At the r²SCAN+rVV10 level, HoCl2F in #71 shows a volume per atom of 24.0 A^3/atom.
At the r²SCAN+rVV10 level, NpP2S7 in Fddd shows a volume per atom of 25.5 A^3/atom.
At the r2SCAN level, Fe3CoAs8 in P2/m shows a volume per atom of 15.3 A^3/atom.
According to r2SCAN, Sr2Pd3Ga4Si in P-4m2 has a volume per atom of 19.8 A^3/atom.
According to r²SCAN+rVV10, RbZnSbTe3 in #63 has a volume per atom of 33.4 A^3/atom.
At the r2SCAN level, CaLa6Mg2 in #12 shows a volume per atom of 35.5 A^3/atom.
According to r2SCAN, Ta2Fe3Sn in #194 has a volume per atom of 14.9 A^3/atom.
According to r2SCAN, VGa in #123 has a volume per atom of 14.4 A^3/atom.
According to r2SCAN, K2SrHgF8 in #10 has a volume per atom of 16.5 A^3/atom.
According to r²SCAN+rVV10, MgUI6 in #162 has a volume per atom of 41.3 A^3/atom.
According to r2SCAN, ZrCrMn in Pm has a volume per atom of 16.6 A^3/atom.
According to r2SCAN, MgIrNbO6 in #102 has a volume per atom of 11.1 A^3/atom.
According to r²SCAN+rVV10, Sr2YS3 in #70 has a volume per atom of 24.6 A^3/atom.
At the r2SCAN level, Ca2Ni2RhGe2 in #51 shows a volume per atom of 18.4 A^3/atom.
At the r2SCAN level, BaMgAu2 in #62 shows a volume per atom of 26.6 A^3/atom.
According to r2SCAN, MgIrGa2 in Cmcm has a volume per atom of 16.7 A^3/atom.